{"compound": "Si dangling bond (backed by two Ge and one Si) with B in place of the Si near the interface of HfO2/SiO2 on Si0.75Ge0.25(001) strained to Si", "system": "0.6 Å into the Si0.75Ge0.25 from interface 4, the lower (001) face of Si0.75Ge0.25 against SiO2", "method": "hybrid DFT (HSE06)", "remark": "one site in one model; not checked against measurements", "passivation reaction energy (negative if exothermic) exchanging atoms with α-rhombohedral B and Si (Fermi level at mid-gap of Si0.75Ge0.25) [eV]": 0.63}
{"compound": "a Si dangling bond (backed by two O and one Si) with B in place of the Si near the interface of SiO2 on Si0.75Ge0.25(110) strained to Si", "system": "1.4 Å into the amorphous SiO2 from interface 1", "method": "DFT (r2SCAN)", "remark": "one site in one model; not checked against measurements", "passivation reaction energy (negative if exothermic) exchanging atoms with α-rhombohedral B and Si (Fermi level at mid-gap of Si0.75Ge0.25) [eV]": -0.91}
{"compound": "Si(001)/Si₄O₅N₂ interface", "system": "Si dangling bond (backed by three Si, a model of the Pb1 centre) with B in place of the Si near the interface, 1.1 Å into the Si from interface 2", "method": "DFT (r2SCAN)", "remark": "one site in one model; not checked against measurements", "passivation reaction energy (negative if exothermic) exchanging atoms with α-rhombohedral B and Si (Fermi level at mid-gap of Si) [eV]": 0.12}